According to optB88-vdW//rev-vdW-DF2, cyclo[C(C(CH)(CH₃))CCHC(CH₃)(O)CHCH]_ad → cyclo[C(C(C)(CH₃))CCHC(CH₃)(O)CHCH]_ad + H_ad on the (101̄1) surface of Ru (remark: not checked against measurements) has an energy of reaction with all species adsorbed separately of -0.12 eV.

At the optB88-vdW//r2SCAN+rVV10 level, the reaction [C2H5O]* + Hf(OtBu)4 → OtBu* + [C2H5O]Hf(OtBu)3 (Hf(OtBu)4 = tetrakis(tert-butoxo)hafnium) at a full inhibitor layer of ethanol (bound by EtOH → C2H5O* + ½ H2; 4.7 per nm²), less one molecule per cell, on clean Cu(111) (1.48 nm² supercell) (remark: not checked against measurements) shows a ΔE_rxn (separated reactants → adsorbed products) of -1.26 eV and an E(separated products) − E(separated reactants) of 0.06 eV.

According to r2SCAN+rVV10, the reaction [C5H12O2Si]H* + RuO4 → [C5H12O2Si]ORuO2(OH)* at a full inhibitor layer of trimethoxy(propyl)silane (bound by Si(nPr)(OMe)3 + H* → SiC5H13O2* + CH4O; 2.8 per nm²) on amorphous SiO2 with 4.1 OH per nm² (1.45 nm² cell) (remark: not checked against measurements; one patch of a glass that a learned potential made; the slab has a lower form) has a ΔE_rxn (separated reactants → adsorbed products) of -1.18 eV.

At the RPBE//r2SCAN+rVV10 level, the etch step (*Si)GeCl3 + *Si-Cl → *Si-*Si + GeCl4(g), where the two that stay were already bonded before the step (GeCl4 leaving, with a neighbour's Cl; once the site has reacted with 2 Cl2) on Si₀.₅Ge₀.₅(100)-2×1 capped with one Cl per dimer atom (initial Ge site coordination: 3 Cl at 2.17/2.17/2.17 Å + 1 Si at 2.52 Å, A_cell = 1.22 nm²) (remark: r2SCAN+rVV10 missed its lab check on desorption; includes the strain of a crowded layer; one random arrangement of the alloy) shows an energy change of reaction through to fully separated products of -1.84 eV and an energy change on desorption of the gaseous product of -0.22 eV.

According to r2SCAN+rVV10, the reaction aniline → NHPh* + H* (by N-H scission) on bare amorphous Al2O3 (1.11 nm² cell) (remark: not checked against measurements; one patch of a glass that a learned potential made) has a ΔE_rxn (separated reactants → adsorbed products) of -1.78 eV.

At the ωB97M-V//r2SCAN+rVV10 level, the etch step (*Si)2(*SiH)SiH + F2(g) → (*Si)(*SiH)SiHF + *SiF (F2 breaking the Si-Si back bond) on (2×1)-reconstructed Si(100) carrying one H on every dimer atom (1.18 nm² surface cell) (remark: not checked against measurements) shows a reaction energy relative to the separated reactants of -7.04 eV and a reaction energy from the separated reactants to the product, at the best site found of -7.14 eV.

According to optB88-vdW//rev-vdW-DF2, the dissociation of adsorbed SiCl₂ into adsorbed SiCl and Cl on the Co/Si-terminated CoSi(100) surface (remark: not checked against measurements) has an energy of reaction with all species adsorbed separately of -0.06 eV.

At the r2SCAN+rVV10//rev-vdW-DF2 level, the elementary step CH₃NHC* + * → CH₃NC* + H* on Mo(110) (remark: not checked against measurements) shows an energy of reaction with all species adsorbed separately of -0.79 eV.

According to rev-vdW-DF2, the splitting of CH₂CCH* into CH₂C* and CH* on the (010) face of NiSi terminated by nickel and silicon (b the shortest axis, c the longest) (remark: not checked against measurements) has an energy of reaction with all species adsorbed separately of 0.06 eV.

At the r2SCAN+rVV10//rev-vdW-DF2 level, the reaction AlH2(Me-amd)* → AlH(Me-amd)* + H* on Al-terminated θ-CuAl2(001) (Me-amd: N,N'-dimethylacetamidinate) (remark: this method puts whole depositions too far uphill) shows an energy of reaction with all species adsorbed separately of 0.65 eV.

At the r2SCAN+rVV10//rev-vdW-DF2 level, the reaction SiH3OCH(CH2N(CH3)2)(CH3)* → dmap* + SiH3* on Ni-terminated δ-Ni2Si(100) (axes b < a < c) (dmap: 1-dimethylamino-2-propoxide) (remark: not checked against measurements) shows an energy of reaction with all species adsorbed separately of -0.14 eV.

At the HSE06-D3(BJ)//r2SCAN+rVV10 level, the etch step (*N)3Si(NH2) + HF(g) → (*N)3SiF + NH3(g) (HF replacing NH2) on amorphous Si₃N₄ functionalized with NH₂ (4.3/nm²) and NH (4.3/nm²) (Si site, reactant r(Si-N) = 1.72, 1.75, 1.77, 1.77 Å, rupture of the 1.72 Å bond, A_cell = 1.16 nm²) (remark: not checked against measurements; its edge-sharing tetrahedra may be unusually reactive; one patch of a glass that a learned potential made; one site of one small amorphous model; the surface is metastable, as it has a lower form) shows a net energy change from isolated reactants to isolated products of -0.95 eV, an E(adsorbed products) − E(separated reactants) of -1.34 eV and an E_des of the gaseous product of 0.39 eV.